Simulation summary

formula  symmetry  system  functional  remark  result
CaF2  Fm-3m  Ni interstitial, in the lowest-energy configuration along its migration path  HSE06  not checked against measurements  relaxation volume of the defect with charge 0 24.8 Å3
gas-phase dissociation AlMe3(PH3)⁻ → AlMe2(PH3)⁻ (as loosely held pieces) + CH3  -  -  ωB97M-V//ωB97X-D3(BJ)  not checked against measurements; the ion is at best metastable; a dipole-bound anion wouldn't show in this basis  dissociation energy at 0 K 2.71 eV
polar orthorhombic (Pca21) Hf0.5Zr0.5O2 with Al on 6.25% of the cation sites and F on 3.12% of the anion sites  -  zero stress, single Hf15Zr15Al2O62F2 SQS, homogeneous polarization switching via Pbcm, O ions crossing the cation planes  r²SCAN+rVV10  -  volume per cation site (TS) 32.45 Å3; calculated energy gap (at the transition state) 4.65 eV
(0001)-oriented wurtzite Ga0.67Sc0.33N between short-circuited aluminum-terminated RhAl(001) electrodes  -  8 cation planes thick, ordered alloy with zigzag chains of the rarer cation, CsCl-type RhAl strained to fit the film, abrupt single-domain model, at the interface that the polarization points away from  r²SCAN+rVV10  not checked against measurements  film–electrode spacing, measured from the outermost cations to the first electrode plane 2.54 Å; vertical buckling in the electrode's terminating layer at the interface 0.45 Å; σ_Bader (electrode half next to the interface) 6.95 e/nm²; ⟨q_Bader⟩ of the film's outermost N atoms -1.88 e; maximum N–cation rumpling at the film's termination (positive for N outward) 0.76 Å
In-Ga-Zn oxide (amorphous, 1:2:1 metal atomic ratio)  -  O atom (bonded to 2 In and 2 Zn; 3.98 Å from the defect) at interstitial H (charge -1; as a hydroxyl; nearest metals Zn at 2.2 Å, Ga at 2.2 Å, In at 2.7 Å, Zn at 2.8 Å and Ga at 3.1 Å)  HSE06 on r²SCAN geometries  such values missed their lab check; a learned potential made the glass; metals trap two of the electrons, and in HSE06 such forms are almost never as stable as charge +1  C_Q(¹⁷O) -2.21 MHz
4H-SiC  P63mc  C on Si's site next to Si on C's site, 4H polytype, charge +1, Cs symmetry, local vibrational mode: the 4th highest of 5, mostly of atoms other than the defect's C and Si, in a phonon gap  r²SCAN  -  fraction of the mode's kinetic energy on one C atom 1.67 Å from the defect C atom 0.29; mode kinetic energy fraction on the larger contributor of 2 nearby C atoms 0.09; KE(defect C)/KE(mode) 0.09; fraction of the mode's kinetic energy on one C atom 1.66 Å from the defect C atom 0.07; fractional contribution of a nearby carbon atom to the kinetic energy of the mode (lesser of 2 such contributions) 0.06; fraction of the mode's kinetic energy on one C atom 1.65 Å from the defect C atom 0.03
In-Ga-Zn oxide (amorphous, 10:1:1 metal atomic ratio)  -  O atom (bonded to 3 In and 1 Zn; 3.49 Å from the defect) at an O vacancy holding two H (charge +2; as one H on metal and a hydroxyl; the missing O was bonded to 3 In and 1 Ga; nearest metals Ga at 1.8 Å, In at 2.2 Å, In at 2.5 Å, In at 2.8 Å and In at 3.6 Å)  r²SCAN  such values missed their lab check; a learned potential made the glass; includes a lasting rearrangement of the glass  C_Q(¹⁷O) 3.35 MHz; quadrupolar asymmetry parameter η_Q 0.73
monoclinic ZrO2  -  substitutional Si on the Zr site adjacent to substitutional Hf on the Zr site, charge 0, C1 symmetry, local vibrational mode: the highest of 3, mainly a stretch of O-Si  r²SCAN  its lab check passed, but had no case like this; the structure may be metastable in r2SCAN  harmonic vibrational frequency shift on substituting ³⁰Si for the defect's ²⁸Si -9.0 1/cm; ¹⁶O → ¹⁸O isotope shift of the harmonic frequency for an O atom 1.64 Å from the defect Si atom -26.3 1/cm
Si–O bond cleavage in Si(OSiH3)(OH)2-OH (SiO2 cluster model) by HF with HCl in aqueous solution  -  extra explicit H2O: 3, etchant: 1 mol/L, preassociated, mechanism: associative  r²SCAN-D4/SMD//B3LYP-D4  this method missed its lab check  ΔG‡ at 25 °C (maximum rise in G from the reactants or any prior minimum) 52.4 kJ/mol; base-10 logarithm of the per-bond Eyring rate in s⁻¹ at 25 °C and a pre-associated etchant concentration of 1 mol L⁻¹ 3.6
Ru  P6_3/mmc  adsorbed S* on the (0001) facet, stepped (01-19), unreconstructed, step type: A (close-packed, square microfacet), step sequence: alternating A/B, avg. terrace width: 10.5 Å, S line density: 1 per 8.1 Å of step  r²SCAN+rVV10 on rescaled PBEsol geometries  this method missed its lab check  step binding energy (most stable step site vs. most stable terrace site, positive if the step is favored) 0.28 eV; change in step energy per unit length on moving S from the terrace to the step -34 meV/Å; log10 of the step-to-terrace site occupancy ratio (most stable site of each, dilute Boltzmann estimate at 25 °C) 4.7; log10 of the step-to-terrace site occupancy ratio (most stable site of each, dilute Boltzmann estimate at 200 °C) 3.0; log10 of the step-to-terrace site occupancy ratio (most stable site of each, dilute Boltzmann estimate at 400 °C) 2.1
isolated Mo adatom on one Ru layer pseudomorphic with Pt(111)  -  -  r²SCAN+rVV10  not checked against measurements; the program warned about an electronic state; the slab's magnetism may be an artefact; the added element's arrangement is assumed  minimum activation energy for surface diffusion by hopping 0.394 eV; adatom–substrate atom exchange barrier 0.745 eV
CH3NH2(ads) → CH3NH(ads) + H(ads) on Al/Cu-terminated θ-CuAl2(101)  -  -  RPBE//rev-vdW-DF2  not checked against measurements  reaction energy for separately adsorbed reactants and products -0.14 eV
gas-phase reaction RuCp2 + Si(OCH3)(OSiH3)3 → Ru(CH3O)Cp + Si(OSiH3)3(cyclo[CHCHCHCHCH])  -  second reactant: a molecular model of a methoxy group; surface modeled: silica  PW6B95-D3(BJ)//ωB97X-D3(BJ)  not checked against measurements; another of the model's groups binds in the highest saddle, which may lie too low; a lower saddle may exist  enthalpy of the singlet transition state for step 1 of 2 relative to the separated reactants at 298 K 221.2 kJ/mol
MgO  -  substitutional Sc on the Mg site adjacent to substitutional Ga on the Mg site, charge +1, spin 1/2, about C2v symmetry, nucleus: Mg with 6 O at 2.02 to 2.15 Å, 4.38 Å from the atom with the most spin, mean of 2 alike  HSE06  this charge is never the stable one; the isotropic part lacks core polarization  ²⁵Mg isotropic hyperfine coupling constant -6.92 MHz; anisotropic ²⁵Mg hyperfine coupling constant b (A∥ = a + 2b) -0.37 MHz
amorphous Ga-Zn oxide (Ga:Zn = 5:1)  -  O atom (neighbours Ga at 1.84 Å (which has 4 O), Ga at 1.86 Å (4 O), Zn at 1.99 Å (4 O)), defect-free, quenched sample 4, 1 eV broadening, energy scale calibrated to ZnO's measured peak  r²SCAN with a full core hole  such values missed their lab check; a learned potential made the glass  O K-edge absorption onset at a cross section of 0.25 Mb 532.97 eV; center of mass of the O K-edge XAS spectrum between 528 and 548 eV 538.75 eV; photon energy of the 1st of 3 absorption maxima at the oxygen K edge 535.1 eV; position of the 2nd of 3 oxygen K-edge absorption peaks 544.4 eV; photon energy at the 3rd of 3 O K-edge absorption maxima 546.9 eV
bare, unpassivated (001) surface of the monoclinic polymorph of HfO2  -  Cl atom (in AlCl2; bonded to Al, and to Hf of the surface) of reacted AlCl3 (split into AlCl2 (on Hf and O) and Cl (on Hf)), coverage = 0.95/nm2  PBEsol ΔSCF on r²SCAN+rVV10 geometries  not checked against measurements; the surface is metastable, as it has a lower form; other products may be lower  Cl 2p3/2 binding energy shift relative to Cl bonded to Al in gas-phase AlCl3 -1.98 eV
Si3H8(ads) → SiH3SiH2SiH2(ads) + H(ads) on TiSi2(111) (C54 phase, Si termination, I precoverage 5.9 nm⁻²)  -  1.36 nm² surface supercell  rev-vdW-DF2  this method missed its lab check on clean surfaces' barriers; the layer has a lower arrangement that the search missed; the layer rearranges into a higher form than its reference, and a lower one may exist; any barrier to entering the layer is left out  apparent activation barrier, referenced to the gas-phase reactant 0.14 eV
amorphous In-Ga oxide (In:Ga = 1:2)  -  Ga atom (bonded to 4 O; 2.88 Å from the defect) at an O vacancy (charge 0; the missing O was bonded to 3 Ga; nearest metals Ga at 1.6 Å, Ga at 1.7 Å, Ga at 2.3 Å, Ga at 2.9 Å and Ga at 3.1 Å)  r²SCAN  not checked against measurements; a learned potential made the glass; with the core hole its sign may differ  initial-state contribution to the Ga 1s binding energy shift from the average over Ga atoms in the defect-free film -0.39 eV; initial-state chemical shift of the Ga 1s XPS binding energy from the same atom's defect-free value -0.07 eV
silyl-transfer reaction WOF4 + Si2Cl6 → WO(SiCl3)F3 + SiCl3F in the gas phase  -  -  PW6B95-D3(BJ)//ωB97X-D3(BJ)  not checked against measurements  enthalpy change from reactants to products at 298 K -12.4 kJ/mol
cubic In2O3  -  substitutional Zn on the In site adjacent to substitutional Ge on the In site, charge +1, spin 1/2, on the In site with 6 O at a mean 2.18 Å and the In site with 6 O at a mean 2.19 Å, about C1 symmetry, nucleus: In with 6 O at 2.14 to 2.26 Å, 4.71 Å from the atom with the most spin  r²SCAN on HSE06 geometries  a lower, rearranged state exists; the isotropic part lacks core polarization  ¹¹⁵In isotropic hyperfine constant -111 MHz; b(¹¹⁵In) (A∥ = a + 2b) 2.93 MHz
hydroxylated α-Al2O3(0001) slab bearing 15.3 bridging OH per square nanometer of surface  -  band of the O-H stretch of hydrogen-bonded OH bonded to two Al (the lower in wavenumber of 2 such; one mode per cell) at the reacting site after the step O-SiMe3* + AlMe3 → O-AlMe2* + SiMe4 (earlier: SiMe3(NMe2) binds at O-H and loses NMe2 as HNMe2), 1.4 nm² supercell  PBEsol  such values missed their lab check in r2SCAN+rVV10; the product may have lower forms  harm. freq. 3398 1/cm
hydroxylated α-cristobalite SiO2(101) (4.9 OH/nm², single silanols)  -  etch step (*CH2)SiF(CH3)2 + HCl(g) → *CH3 + SiClF(CH3)2(g) (HCl breaking the last Si-C back bond), 1.63 nm² supercell  HSE06-D3(BJ)//r²SCAN+rVV10 with a CCSD(T) cluster correction  r2SCAN+rVV10 missed its lab check on barriers  E_act (adsorbed reactants → TS) 2.06 eV; transition-state energy relative to the separated reactants 1.66 eV; E_a,rev (from adsorbed products) 2.69 eV
H/Si(110) (1 ML, on-top sites)  -  ordered monolayer of the alkene C10H20 (Si-H* + R-CH=CH2 → Si-CH2CH2R*, R = octyl), 4.79 molecules per square nanometre, with 2 in the computational cell  rev-vdW-DF2  this kind of calculation missed its lab check  film thickness from the topmost atom of the uncoated substrate to the topmost atom of the monolayer, ignoring hydrogen 11.7 Å
dimerized Si0.5Ge0.5(100)-(2×1) with all dimer atoms singly capped by fluorine  -  etch step F2(g) → F (on a further Ge and a further Ge) + F (on the site's neighbour Ge), with the surface's Ge-Ge parted (the first reaction of F2 near the Si-Ge back bond of (*Ge)(*GeF)(*Si)SiF), near the site: one Ge that starts bonded to Si at 2.39, Ge at 2.44, Ge at 2.44 and Ge at 2.45 Å, 1.22 nm² cell  r²SCAN+rVV10  its k-points omit Γ, so the gap may be too wide; one random arrangement of the alloy  pre-reaction highest occupied energy level of the slab with respect to vacuum -7.05 eV; LUMO level of the slab before the etch step (E_vac = 0) -5.64 eV